DFT results

Crystal  Space group  Case  Theory  Result  lab value
SrNi₂Co₂O₈  P-1  spin-restricted  r2SCAN+U  density 4.75 g/cm³  -
HfInB  P-3m1  -  r2SCAN  density 10.32 g/cm³; energy above competing phases 91 meV/atom; cohesive energy 5.56 eV/atom; states at Fermi level 0.47 per eV per atom  -
Sn₃Ge₃N₈  R-3m  -  r2SCAN  density 7.06 g/cm³; energy above competing phases 193 meV/atom; cohesive energy 4.16 eV/atom  -
Sc3CoSi2  Pnma  -  r2SCAN  density 3.90 g/cm³; energy above competing phases 62 meV/atom; cohesive energy 5.06 eV/atom; states at Fermi level 0.48 per eV per atom  -
MgGeTe₂  R-3m  -  r2SCAN+rVV10  density 5.52 g/cm³; cohesive energy 3.19 eV/atom  -
Cr3B5  P-62m  -  r2SCAN  density 5.67 g/cm³; energy above competing phases 81 meV/atom; cohesive energy 5.46 eV/atom; states at Fermi level 0.37 per eV per atom  -
Zr₃₀BeIn₄Bi₁₈N  P31m  -  PBEsol  density 9.80 g/cm³; energy above competing phases 26 meV/atom; states at Fermi level 0.50 per eV per atom  -
VGeSi  P4/nmm  -  r2SCAN  density 5.79 g/cm³; energy above competing phases 148 meV/atom; cohesive energy 4.63 eV/atom; states at Fermi level 0.45 per eV per atom  -
ZnTiTeO₆  P312  -  r2SCAN  density 5.59 g/cm³; energy above competing phases 46 meV/atom; cohesive energy 4.73 eV/atom  -
ThAl3  P63/mmc  -  r2SCAN  density 6.12 g/cm³; energy above competing phases -36 meV/atom; cohesive energy 4.61 eV/atom; states at Fermi level 0.55 per eV per atom  density 6.141 g/cm³ (X-ray density)
IrInSb  F-43m  -  r2SCAN  density 11.02 g/cm³; energy above competing phases 84 meV/atom; cohesive energy 4.30 eV/atom; states at Fermi level 0.44 per eV per atom  -
TlSr₂ScV₂O₁₀  P-1  -  r2SCAN  density 4.92 g/cm³; energy above competing phases 15 meV/atom; cohesive energy 5.76 eV/atom  -
Hf3Ti2N6  R-3m  -  PBEsol  density 9.33 g/cm³; energy above competing phases 116 meV/atom; states at Fermi level 0.20 per eV per atom  -
Zn₄In₃Ga₃As₆Te₄  P1  -  r2SCAN+rVV10  density 5.61 g/cm³; energy above competing phases 23 meV/atom; cohesive energy 3.04 eV/atom  -
GdIn17As6Se36  P1  -  r2SCAN+rVV10  density 5.73 g/cm³; energy above competing phases 26 meV/atom; cohesive energy 3.32 eV/atom  -
CsCd₂AsTe  P4/mmm  -  r2SCAN+rVV10  density 5.81 g/cm³; cohesive energy 2.45 eV/atom  -
HfNbSi₂N₅  R3m  -  r2SCAN  density 6.68 g/cm³; cohesive energy 6.44 eV/atom  -
Zr₄Tl₂C₂N  P-3m1  -  r2SCAN  density 8.95 g/cm³; energy above competing phases 88 meV/atom; cohesive energy 6.14 eV/atom; states at Fermi level 0.63 per eV per atom  -
Pt₄Cu₅Zn  P4/m  -  r2SCAN  density 14.59 g/cm³; energy above competing phases 21 meV/atom; cohesive energy 4.61 eV/atom; states at Fermi level 0.39 per eV per atom  -
CaNiBN  P4/nmm  -  r2SCAN  density 4.40 g/cm³; energy above competing phases -59 meV/atom; cohesive energy 5.41 eV/atom; states at Fermi level 0.12 per eV per atom  density 4.309 g/cm³ (tetragonal, from X-ray cell)
Li₄Pt₇As₆  Im-3m  -  r2SCAN  density 11.18 g/cm³; cohesive energy 4.33 eV/atom; states at Fermi level 0.31 per eV per atom  -
Nb₂CoAl₃  P4/mmm  -  r2SCAN  density 6.05 g/cm³; energy above competing phases 45 meV/atom; cohesive energy 5.16 eV/atom; states at Fermi level 0.37 per eV per atom  -
Li₄CaW₃O₁₂  P2/c  -  r2SCAN  density 6.21 g/cm³; energy above competing phases 28 meV/atom; cohesive energy 5.85 eV/atom  -
Ti₂Mo₂Al  R-3m  -  r2SCAN  density 6.61 g/cm³; cohesive energy 5.02 eV/atom; states at Fermi level 0.937 per eV per atom  -